First-principles data

Q: What does r²SCAN give for LaLuHgCd (space group F-43m)?
A: The D_calc is 9.56 g/cm3, the E_hull (compound itself excluded from the hull) is 39 meV atom⁻¹, the atomization energy per atom is 2.86 eV/atom and the density of states at the Fermi energy is 0.78 per eV per atom.

Q: What does r²SCAN give for CaIrCuH6 (space group R3m)?
A: The D_calc is 5.64 g/cm3 and the atomization energy per atom is 3.41 eV/atom.

Task: estimate the GGA-PBEsol result for TlWB3O8 (space group P1).
Answer: D_calc 4.66 g/cm3

Task: estimate the r²SCAN result for RbAlTe2 (space group I-42d).
Answer: D_calc 4.03 g/cm3 and atomization energy per atom 3.16 eV/atom

Task: estimate the r2SCAN+rVV10 result for CrTe2I (space group Cmcm).
Answer: D_calc 5.68 g/cm3, E_hull (compound itself excluded from the hull) 13 meV atom⁻¹ and atomization energy per atom 2.95 eV/atom

Q: What does r²SCAN give for Sr2MgAl2 (space group Immm)?
A: The D_calc is 2.78 g/cm3 and the atomization energy per atom is 2.65 eV/atom.

Q: What does r2SCAN+rVV10 give for IrBeB (space group P4/nmm)?
A: The D_calc is 12.30 g/cm3, the atomization energy per atom is 6.35 eV/atom and the density of states at the Fermi energy is 0.019 per eV per atom.

Task: estimate the r2SCAN+rVV10 result for Gd2SnO2I4 (space group I4/mmm).
Answer: D_calc 6.38 g/cm3, E_hull (compound itself excluded from the hull) 56 meV atom⁻¹ and atomization energy per atom 4.73 eV/atom

Q: What does r²SCAN give for BaPd2 (space group P63/mmc)?
A: The D_calc is 8.94 g/cm3, the E_hull (compound itself excluded from the hull) is 49 meV atom⁻¹, the atomization energy per atom is 4.01 eV/atom and the density of states at the Fermi energy is 0.10 per eV per atom.

Task: estimate the GGA-PBEsol result for YMg5Pt (space group P4/mmm).
Answer: D_calc 4.29 g/cm3 and density of states at the Fermi energy 0.66 per eV per atom

Task: estimate the r2SCAN+rVV10 result for CsZrBrCl6 (space group C2/m).
Answer: D_calc 3.04 g/cm3 and atomization energy per atom 3.55 eV/atom

Q: What does r²SCAN give for BaCu2SeS (space group I4mm)?
A: The D_calc is 6.14 g/cm3, the E_hull (compound itself excluded from the hull) is 31 meV atom⁻¹ and the atomization energy per atom is 4.13 eV/atom.